With r2SCAN+rVV10, we obtain for Mg-substituted rocksalt CaO (4 Mg_Ca per 16-f.u. cell) (single SQS, zero stress, space group Cm) (remark: not checked against measurements) an effective coordination number (ECN) of magnesium of 5.7, a maximum atomic displacement of Mg relative to its ideal position of 0.19 Å and a maximum atomic displacement of O relative to its ideal position of 0.16 Å.